NiSi₂ (Fm-3m, #225), randomly distributed O interstitials, c = 2.9/100 per lattice site
functional: r2SCAN on PBEsol geometries
DOS at EF: 0.27 states/(eV atom)

CoSi₂ (Fm-3m, #225), randomly distributed H interstitials, c = 2.9/100 per lattice site
functional: PBEsol
DOS at EF: 0.30 states/(eV atom)

amorphous YAl (a-YAl), from a melt-quench simulation
functional: LDA on PBEsol geometries
remark: even the perfect host changes shape in PBEsol, so it may not keep this structure; a learned potential made the glass
DOS at EF: 0.88 states/(eV atom)
energy above the Cmcm crystal: 0.106 eV/atom

Ag (Fm-3m, #225), free-standing (111) nanofilm (thickness 0.47 nm), number of atomic layers N = 2
functional: RPBE on rescaled r2SCAN geometries
DOS at EF: 0.304 states/(eV atom)

NiSi (Pnma, #62), P randomly substituted for Si, 12% of Si sites, equivalent to 6.2 per 100 total lattice sites
functional: PBEsol
DOS at EF: 0.32 states/(eV atom)

Ti (P6₃/mmc, #194), randomly distributed O interstitials, c = 6.2/100 per lattice site
functional: r2SCAN on PBEsol geometries
DOS at EF: 0.74 states/(eV atom)

Pd₂Si (P-62m, #189), atomic site-swapping disorder, degree of long-range order η = 0.50, 1 for perfect order, 0 for a random alloy
functional: LDA on PBEsol geometries
remark: the lattice partly rebuilt itself on relaxing; a cell changed shape, which a film might not allow
DOS at EF: 0.33 states/(eV atom)
ΔE per atom with respect to the ideal crystal: 0.212 eV per atom

Ni₂Si (Pnma, #62), free-standing (100) nanofilm (thickness 0.49 nm), 12 atomic planes thick, nickel outermost on each side, initially 0.63 Å from the nickel plane beneath
functional: PBEsol on rescaled r2SCAN geometries
DOS at EF: 0.804 states/(eV atom)